Calculated properties

We ran r2SCAN on Be7Al8ReSi8N24 in P1 and found that its computed band gap is 1.0 eV.
We ran HSE06 on PbPd3P16F48 in I-4m2 and found that its computed band gap is 1.6 eV.
When Ga7BN8 in Cm is calculated with HSE06, the computed SOC-corrected band gap is 3.39 eV.
We ran HSE06 on AlSiCN in Pmc21 and found that its formation energy from the elements is -0.9 eV per atom.
When Fe7Co in Im-3m is calculated with r2SCAN, the average formation energy E_f for a vacancy set is 1.92 eV.
We ran r2SCAN on interstitial Ag in zinc-blende GeSi in F-43m and found that its change in cell volume induced by one extra silver atom is 14.7 Å3 and its difference in total cell magnetic moment (with minus without one interstitial Ag atom) is 0.00 μ_B.
We ran r2SCAN+U on Al2V2O7 in C2/c and found that its density ρ is 3.54 g/cm^3 and its energy relative to competing phases is 84 meV per atom.
We ran HSE06 on Bi2Ge2Se5 in P-3m1 and found that its computed smallest direct gap is 0.79 eV and its computed SOC-corrected band gap is 0.38 eV.